First-principles data

At the r²SCAN level, the (100) surface plane of In₅AsSb₄ (I-4, #82) (15.2-Å-thick slab) shows an average nearest-neighbor distance of 2.781 Å, a vertical distance between the film's topmost and bottommost nuclei of 14.18 Å and a minimum interatomic distance of 2.657 Å.
According to BEEF-vdW, neutral V_Co in tetragonal Sr₂CoOsO₆ (40 atoms per supercell) has a DOS within ~0.4 eV of E_F of 0.571 states/eV per atom, a spin polarization near the Fermi level of 12.22 %, a net spin magnetic moment per cell of 13.28 μ_B and a maximum local spin moment of 2.626 μ_B.
According to r2SCAN+D3(BJ), Al₂Ga₃P₂As₃ (Cm, #8) (remark: doubtful) has an average electron effective mass of 0.34 m_0.
At the PET-OMat-S (machine-learned potential) level, CoNi₂Cu (P4/mmm, #123) shows an E_f of 0.01 eV/atom.